Simulation summary

[r2SCAN] W diffusion along the Σ17 (530)[001] symmetric tilt grain boundary in bcc Mo (remark: this method missed its lab check): relative stability of substitutional W (energy above the lowest-energy W state there) = 0.00 eV, energy of substitutional W paired with an Mo-site vacancy, relative to the lowest-energy W state there = 1.37 eV, excess energy of interstitial or interstitialcy W over the most favorable W state there = 1.53 eV
[RPBE] W diffusion along the Σ5 (210)[001] symmetric tilt grain boundary in fcc Ir (remark: the same calculation in r2SCAN missed its lab check): relative stability of substitutional W (energy above the lowest-energy W state there) = 0.00 eV, energy of substitutional W paired with an Ir-site vacancy, relative to the lowest-energy W state there = 1.19 eV, excess energy of interstitial or interstitialcy W over the most favorable W state there = 1.69 eV